Computed values

Formula & Symmetry & System & Theory & Remark & Conduction-band effective mass [m_e] \\
\hline
TeCl4 & I41/amd & - & rev-vdW-DF2 & doubtful: two programs disagree under rev-vdW-DF2 & 1.18 \\
Mg$_5$HgS$_4$Se$_2$ & #156 & - & MGGAC & - & 0.33 \\
CsGeO$_6$Cl & #149 & -1.6% strain applied along the [11$\bar{2}$0] axis & GGA-PBEsol & - & 0.72 \\
NaBiZr$_2$O$_6$ & #12 & - & GGA-PBEsol & - & 1.47 \\
Cs$_3$NaSe$_4$ & #71 & lattice parameters set to Cs$_3$NaTe$_4$ values & PBEsol+D3(BJ) & - & 0.44 \\
NiCdF$_6$ & #148 & -2% strain applied along the [0001] axis & r2SCAN meta-GGA & doubtful & 3.98 \\
CCl$_2$F$_2$ (CFC-12) & #43 & under 1 GPa pressure & PBEsol+D3 & - & 3.07 \\
Al$_4$GaNP$_4$ & #44 & -1% strain applied along the [001] axis & DFT-LDA & - & 0.20 \\
MnNiCl6 & P-31m & - & rev-vdW-DF2 & doubtful & 2.71 \\
HgZn$_4$S$_2$Se$_3$ & #160 & - & GGA-PBEsol & - & 0.08 \\
Bi$_4$Ge$_3$O$_{12}$ (bismuth germanate) & #139 & - & r2SCAN+D3(BJ) & - & 0.44 \\
PbRuO3 & P21/m & - & HSE06+D3 & - & 1.40 \\
BeMg$_4$Se$_3$Te$_2$ & #44 & - & GGA-PBEsol & - & 0.20 \\
monoclinic SrBiO$_3$ & - & biaxially strained by +3% in the (010) plane & r2SCAN meta-GGA & - & 0.37 \\
C$_{12}$H$_{30}$I$_4$N$_2$ & #12 & under 6 GPa pressure & GGA-PBEsol & - & 1.00 \\
Na$_2$InBiBr$_6$ & #146 & - & DFT-LDA & - & 1.07 \\